{"compound": "orthorhombic Ti4CN2", "space_group": "Cmmm, #65", "system": "spin-orbit: if heavy", "method": "r2SCAN with the coupling to phonons", "linear specific heat coefficient γel (r2SCAN, incl. any SOC correction) [mJ/(mol K²)]": 6.61}
{"compound": "SiB2O5", "space_group": "P3121", "method": "DFT-HSE06", "theoretical bandgap [eV]": 8.6}
{"compound": "Mn3Co3GeSiP", "space_group": "P-6", "system": "(11-21) surface", "method": "DFT-r2SCAN", "γ_surf [J m⁻²]": 1.6}
{"compound": "tetragonal HgAl2GeAs4", "space_group": "I-42m, #121", "method": "DFT-r2SCAN", "modulus of rigidity [GPa]": 38, "Young's modulus of elasticity [GPa]": 97}
{"compound": "triclinic Gd2O3", "space_group": "P-1, #2", "method": "DFT-r2SCAN", "remark": "the magnetic order is undecided", "net magnetization [Bohr magnetons per atom]": 0.2}
{"compound": "hexagonal NdInO3", "space_group": "P6_3cm, #185", "method": "r2SCAN+rVV10", "remark": "4f moments left out", "net magnetization [Bohr magnetons per atom]": 0.0}
{"compound": "orthorhombic NaPd3Hg5", "space_group": "Aem2, #39", "method": "DFT-r2SCAN", "maximum phonon frequency ω_max at the Gamma point (no NAC) [cm-1]": 178, "lowest optic-mode frequency ω_opt,min [cm-1]": 20, "in-phase vibration frequency of Na and its periodic replicas [cm-1]": 146}
{"compound": "orthorhombic RbLi2I2Br", "space_group": "Imm2, #44", "method": "DFT-HSE06", "theoretical Eg (direct) [eV]": 5.19}
{"compound": "monoclinic RbSb3Se5", "space_group": "P2_1/c, #14", "method": "r2SCAN, of the electrons alone, at long wavelengths", "birefringence magnitude": 0.629, "refraction index": 3.046}
{"compound": "tetragonal Ca2V2O7", "space_group": "P4_12_12, #92", "system": "(101) slab", "method": "DFT-r2SCAN", "γ_surf [J m⁻²]": 0.7}
{"compound": "hexagonal Sn3W2O9", "space_group": "P6_3/m, #176", "system": "(10-10) slab", "method": "DFT-r2SCAN", "γ_surf [J m⁻²]": 0.3}
{"compound": "tetragonal Mo4ReSi3", "space_group": "I4/mcm, #140", "method": "DFT-r2SCAN", "net magnetization [Bohr magnetons per atom]": 0.0}